Calculations on the band of the bend of OH bonded to Si (mixed with the Si-O stretch of OH bonded to Si; 3 modes per cell) at the reacting site after the step O-H* + O-HfCl3* → (O)2HfCl2* + HCl (earlier: HfCl4 binds at O-H and loses Cl as HCl) on a-SiO2 (4.1 OH/nm²) (slab model with a cell area of 1.5 nm²) with r2SCAN+rVV10 (remark: one small patch, and a learned potential made the glass; the product may have lower forms; less sure, as it couples to atoms that were held) yield a portion of the band attributable to the stated motion of 56 %. Calculations on the band of the rock of NH2 bonded to Si (the higher in wavenumber of 2 such; one mode per cell) on amorphous Si3N4 slab bearing 4.3 NH2 and 4.3 NH per square nanometer of surface (slab model with a cell area of 1.2 nm²) with r2SCAN+rVV10 (remark: one small patch, and a learned potential made the glass) yield a portion of the band attributable to the stated motion of 75 %. With r2SCAN+rVV10, we obtain for the band of the rock of CH3 bonded to C (mixed with the rock of CH2 bonded to two C; rock of CH2 bonded to C and Si; the lower in wavenumber of 2 such; one mode per cell) at the reacting site after the step Si-H* + Si(nPr)(OMe)3 → Si-Si(nPr)(OMe)2* + MeOH on H-passivated Si(100)-2×1 surface made up of H–Si–Si–H dimers (slab model with a cell area of 1.2 nm²) (remark: the product may have lower forms) a portion of the band attributable to the stated motion of 24 %.